Simulation summary

| compound | space group | functional | remark | excess enthalpy over a mechanical mixture of I4/mmm NiCu2 and I4/mmm NiAg2 [meV/atom] |
|---|---|---|---|---|
| Ag3 Cu1 Ni2 | Amm2, no. 38 | r2SCAN+rVV10 | doubtful: it includes the strain energy of another functional's geometry | 46.69 |